According to HSE06@PBE, FeSi-type OsSi in P213 has a calculated electronic band gap of 0.97 eV. In experiments on OsSi (P213), the band gap is 0.34 eV (cubic FeSi type, 300 K).
According to PBE+D3(BJ), bulk Janus 3R-MoSSe (uniaxial [11-20] strain of +2%) has a unit-cell edge length c of 18.31 Å, a calculated density of 6.192 g/cm^3, a mean nearest-neighbour (NN) spacing of 2.439 Å, a minimum distance from S to its nearest neighbors of 2.398 Å, a distance from sulfur to the furthest atom in its first coordination sphere of 2.414 Å and an avg. transverse strain εT of -0.455 %.
According to DFT (PBE), Pb4SnS4Se in R3m, No. 160 (-1.6% (11-20) biaxial strain) has a strain energy per atom of 4.509 meV/atom and an average in-plane stress (tensile positive) of -1.652 GPa.
According to DFT (PBEsol), fluorite-type platinum dialuminide in Fm-3m, No. 225 (+1% (001) biaxial strain) has a density of electronic states g(E) within roughly 0.2 eV on either side of the Fermi level of 0.399 states/eV per atom, an average Fermi velocity of 9.792 10⁵ m/s, a strain energy per atom of 1.746 meV/atom and an average in-plane stress (tensile positive) of 1.636 GPa.